compound; symmetry; system; method; result
rocksalt InSb; -; at 1 gigapascals; WC; "DOS within ~0.2 eV of EF 0.623 states/eV per atom; Fermi-surface average of vF 9.965 10⁵ m/s"
Sc4PtNi2Al; R-3m; -1.5% equibiaxial strain in (0001); DFT (r2SCAN); "DOS within ~0.2 eV of EF 0.609 states/eV per atom; strain energy 4.732 meV per atom; mean in-plane stress (negative in compression) -2.973 GPa"